Calculated properties

Within HSE, Na on Al's site in wurtzite AlN (P63mc) (charge +1, spin 3/2, about C3v symmetry, nucleus: Na with 4 N at 2.19 to 2.22 Å, part of the defect, 2.19 Å from the atom with the most spin) is found to have a quadrupole coupling eQVzz/h of ²³Na of -2.17 MHz, a field-gradient asymmetry η of 0.00, a net spin on the atom (in its Voronoi cell) of 0.077 electrons, a net s spin on the atom (in its PAW sphere) of -0.008 electrons and a net p spin on the atom (in its PAW sphere) of 0.034 electrons.

Within r²SCAN, a Ga atom (bonded to 5 O; 2.63 Å from the defect) at an O vacancy (charge 0; the missing O was bonded to 2 Ga; nearest metals Ga at 1.6 Å, Ga at 1.7 Å, Ga at 2.6 Å, In at 3.3 Å and In at 3.5 Å) in amorphous ternary oxide containing indium and gallium in a mole ratio of 1 to 2 (remark: such values missed their lab check; a learned potential made the glass) is found to have a quadrupole coupling C_Q of ⁷¹Ga of 17.1 MHz and a field-gradient asymmetry η of 0.36.

An O atom (bonded to 2 Ga and 1 Zn; 3.58 Å from the defect) at interstitial H (charge -1; as a hydroxyl; nearest metals Zn at 2.4 Å, Zn at 2.5 Å, Zn at 2.6 Å, Zn at 2.6 Å and Ga at 3.2 Å) in amorphous Ga-Zn oxide (Ga:Zn = 1:2) was studied in LAK on r2SCAN geometries (remark: such values missed their lab check; a learned potential made the glass; metals trap two of the electrons, and in HSE06 such forms are almost never as stable as charge +1; includes a lasting rearrangement of the glass), where its quadrupole coupling C_Q of ¹⁷O equals 4.24 MHz.

Within DFT-LDA, scandium-doped Hf0.5Zr0.5O2, antipolar orthorhombic phase (Pbca), 12.5% of cation sites doped, 3.12% of oxygen sites vacant as compensation (clamped to the polar phase's (001) plane at +2% biaxial strain, in its own lowest orientation, one quasi-random Hf14Zr14Sc4O62 cell) (remark: not checked against measurements) is found to have a shortest edge of the pseudocubic cell of 4.913 Å, a middle edge of the pseudocubic cell of 5.106 Å and a longest edge of the pseudocubic cell of 5.245 Å.